First-principles data

| crystal | case | method | remark | result |
|---|---|---|---|---|
| H-passivated Si(001)-(2×1) with one C atom immediately below the reaction site | reaction H* + H* → H2(g) (recombinative desorption) at neighbouring atoms of two dimers in one row (Si-H and Si-H), 2.36 nm² surface cell | ωB97M-V//r2SCAN+rVV10 with a CCSD(T) cluster correction | r2SCAN+rVV10 missed its lab check on barriers | ΔE‡ 3.10 eV |
| the transition state of the gas-phase protolysis MoCl5 + N2H4 → Mo(NH2NH)Cl4 + HCl | doublet path | ωB97X-D3(BJ) | - | imaginary-mode wavenumber (magnitude) 1135 1/cm; Hirshfeld charge of the first reactant fragment -0.35 e; sum of atomic spin populations over the first reactant 1.04 |
| CrB-type HfAl | - | DFT-HSE06 | not checked against measurements | A_FS (sum of spin-up and spin-down) 23.9 Å⁻²; mean Fermi velocity v_F 7.04 ×10⁵ m/s; Fermi-level DOS per atom 0.424 states/(eV atom) |
| InGaZnO4 (amorphous, quench rate = 3 K/ps) | Zn atom (bonded to 5 O; 3.40 Å from the defect) at an O vacancy holding one H (charge -1; as H on metal; the missing O was bonded to 1 In, 1 Ga and 1 Zn; nearest metals In at 1.7 Å, Ga at 1.8 Å, Zn at 2.1 Å, Zn at 2.8 Å and Ga at 3.1 Å) | HSE06 on r2SCAN geometries | such values missed their lab check; a learned potential made the glass; metals trap two of the electrons, and in HSE06 such forms are almost never as stable as charge +1 | nuclear quadrupole coupling constant C_Q of ⁶⁷Zn -17.6 MHz |